Within HSE12s, B1 Cd1 Pt2 [P-3m1] is found to have a theoretical band gap Eg of 0.00 eV.
S1 Se2 Sr3 [Immm] was studied in PBEsol, where its E_form equals -2.12 eV/atom.
Within AM05, VNb2N3 [Cm] (on the lattice of TaNb2N3) is found to have a DOS within ~0.2 eV of EF of 0.168 states/eV per atom.
B33 HfPt was studied in PET-OMAD-S (machine-learned potential), where its incompressibility equals 181 GPa.
Within r2SCAN, ordered CsK0.5Rb0.5AuP [Pm] is found to have a theoretical minimum vertical band gap of 1.070 eV.
Within HISS, RhAl6Ge2 [P-62m] is found to have a theoretical band gap Eg of 0.00 eV.
Within evGW0@r2SCAN, La1 Na1 Te2 [P-3m1] is found to have a theoretical minimum vertical band gap of 3.072 eV.
Within HSEsol, ordered GaTe0.5S0.5 [P-3m1] is found to have a theoretical minimum vertical band gap of 1.452 eV.
Within r2SCAN+D4, Na2HOCl [P21/m] is found to have an orientationally averaged electronic relative permittivity εr,∞ of 2.353 and an isotropically averaged refractive index n(λ → ∞) of 1.534.
Br4 Li1 Sc1 [P2/m] was studied in r2SCAN+D3(BJ) (remark: doubtful), where its me* equals 1.28 m₀.
Within r2SCAN+D3(BJ)-ATM, Cs2 O4 Te1 [I-42m] is found to have a wavenumber of the lowest-lying optical phonon at the Brillouin zone centre (negative if imaginary) of 13.76 1/cm, an orientationally averaged electronic relative permittivity εr,∞ of 2.095, an isotropically averaged refractive index n(λ → ∞) of 1.447 and a birefringence n∥ − n⊥ relative to the optic axis of -0.012.
Within LDA (VWN), MgPbSSe [P-6m2] is found to have a theoretical band gap Eg of 0.65 eV.